Computed values

compound & system & theory & remark & site-to-site standard deviation of the initial-state gallium 1s core-level shift [eV] & lowest initial-state Ga 1s core-level shift (CLS) with respect to the mean binding energy [eV] & max. initial-state Ga 1s BE shift (vs. the mean of these Ga atoms) [eV] \\
\hline
gallium zinc oxide (amorphous, 5 Ga per 1 Zn) & 60 Ga atoms, defect-free, quenched sample 6 & r2SCAN & not checked against measurements; a learned potential made the glass & 0.28 & -0.81 & 0.62 \\